Calculated properties

We ran r2SCAN on a Ga atom (bonded to 5 O; 3.87 Å from the defect) at interstitial H (charge +1; as a hydroxyl; nearest metals Ga at 2.3 Å, Zn at 2.5 Å, Zn at 2.7 Å, In at 2.8 Å and In at 3.5 Å) in a-InGaZnO4 model prepared by cooling at 270 K/ps (remark: not checked against measurements; a learned potential made the glass; includes a lasting rearrangement of the glass; without the cell's charged background, about 0.2 eV higher per unit of positive charge; with the core hole its sign may differ) and found that its initial-state Ga 1s binding-energy shift (relative to its element's mean in the defect-free film) is -0.29 eV and its initial-state Ga 1s binding-energy shift (relative to the same atom without the defect) is -0.05 eV.